Calculated properties

Calculations on an As-site vacancy in Al4SbAs3 (P-43m, #215) (under the most favorable growth conditions for the defect) with r2SCAN+rVV10 with HSE06 band edges yield a formation energy with Fermi level in mid gap of 2.58 eV.

With HSE06, we obtain for C3H5CuN4S (P21/c, #14) a calculated layer band gap of 3.81 eV.